DFT results

At the DFT-r2SCAN level, CuAu7 (space group Im-3m) shows a density of 17.59 g/cm³, an energy above competing phases of 61 meV/atom and a states at Fermi level of 0.31 per eV per atom.
At the DFT-PBE level, CoAlF6 (space group Fm-3m) (spin-paired calculation) shows a volume of 12 Å³/atom.
At the DFT-r2SCAN level, NiTe3 (space group P-3m1) (spin-paired calculation) shows a density of 7.41 g/cm³, a cohesive energy of 2.81 eV/atom and a states at Fermi level of 0.638 per eV per atom.
At the r²SCAN+U level, MnFeOF4 (space group C2/c) shows an energy of formation of -2.5 eV/atom.
According to r²SCAN+rVV10, Mn2IBr2F (space group Cm) has a volume of 24 Å³/atom.
At the r²SCAN+D4 level, SbBO3 (space group Cc) shows a density of 4.47 g/cm³.
According to DFT (LDA), ZrV3S8 (space group P-3m1) has an energy of formation of -1.1 eV/atom.
At the DFT-r2SCAN level, Sr2Lu6O11 (space group Pm) shows a calculated least direct gap of 3.43 eV.
According to DFT-r2SCAN, Cs5CoCl4F4 (space group Cmmm) (remark: the magnetic order is undecided) has a net moment of 0.3 μB/atom.
According to DFT-r2SCAN, Ba2TaMoO6 (space group Pmma) has an energy of formation of -3.0 eV/atom.
According to DFT-r2SCAN, Hf2BeAl3 (space group R-3m) has a bulk modulus of 129 GPa.
At the r²SCAN+U, by a search for non-collinear orders level, Zn2Fe2O5 (space group P63/mmc) shows a net moment with spins free to turn of 0.00 μB per formula unit.